Calculated properties

Calculations on Ca2TaN3 (space group Cmc21) with r2SCAN meta-GGA yield an electron effective mass m* of 0.56 m₀.
With r²SCAN+rVV10, we obtain for C24H32Lu2O22 (space group P-1) an electron effective mass m* of 28.00 m₀.
With r²SCAN+rVV10, we obtain for C12H30I4N2 (space group C2/m) an electron effective mass m* of 8.80 m₀.
With r2SCAN meta-GGA, we obtain for Pr2PtO4 (space group Cmce) an electron effective mass m* of 2.00 m₀.
Calculations on C10H15NO (space group P21) with r²SCAN+rVV10 yield an electron effective mass m* of 2.00 m₀.
With r²SCAN+rVV10, we obtain for CeSe2S (space group P21/m) an electron effective mass m* of 16.00 m₀.
With r2SCAN meta-GGA, we obtain for TlHg2PdF8 (space group P-1) an electron effective mass m* of 10.00 m₀.
With r²SCAN+rVV10, we obtain for CsSmTe2 (space group R-3m) an electron effective mass m* of 0.46 m₀.